Simulation summary

crystal	symmetry	system	method	remark	surface energy [J/m²]
CuMnS2(112) slab	I-42d	-	DFT-r2SCAN	-	0.57
BaHgSnP2	Cc	(110) surface	DFT-r2SCAN	may be polar	0.58
CsAlO2(331) slab	Fd-3m	-	DFT-r2SCAN	-	1.13
BaPt3(10-17) slab	R-3m	-	DFT-r2SCAN	-	1.06
Mg2InSbSe2(100) slab	Imm2	-	DFT-r2SCAN	-	0.53
TaSbO4(010) slab	Pna2_1	-	r2SCAN+rVV10	-	1.18
Mg13ZnSe14(11-20) slab	P3m1	-	r2SCAN+rVV10	-	0.89
HfTi2O6(21-1) slab	P2_1/c	-	DFT-r2SCAN	-	0.92
w-BN(21-30) slab	-	-	DFT-r2SCAN	-	2.34
NdInO3(21-30) slab	P6_3cm	-	r2SCAN+rVV10	-	1.22
KSrP	P4/nmm	(001) surface	r2SCAN+rVV10	-	0.36
AgPtRhO4(103) slab	Imma	-	DFT-r2SCAN	may be polar	1.47